DFT results

HISS + transition-state theory with a kT/h prefactor predicts that an unbroken, regular Hf-O bond in the vicinity of the a-HfO2-on-a-SiO2 interface (model no. 2) (0.9 Å into the amorphous HfO2 from interface 1, total charge 0, reaction: among the atoms of Hf-O + H2, a step that breaks Hf-O and H-H and forms Hf-O, Hf-H, Hf-O and O-H) (remark: one path at one site in one model; a more direct path may be much lower; may include a change elsewhere in the stack; not checked against measurements) has a log10 of the ZPE-corrected forward rate constant in s⁻¹ at 125 °C of 5.8 and a log10 of the ZPE-corrected forward rate constant in s⁻¹ at 400 °C of 8.9.
LAK on r2SCAN geometries gives an O atom (bonded to 2 In and 2 Zn; 3.63 Å from the defect) at interstitial H (charge +1; as a hydroxyl; nearest metals Ga at 2.3 Å, In at 2.5 Å, Ga at 2.8 Å, In at 2.9 Å and Zn at 3.0 Å) in amorphous In-Ga-Zn oxide (In:Ga:Zn = 5:1:3) (remark: such values missed their lab check; a learned potential made the glass; includes a lasting rearrangement of the glass) a NQCC C_Q for ¹⁷O of 2.72 MHz.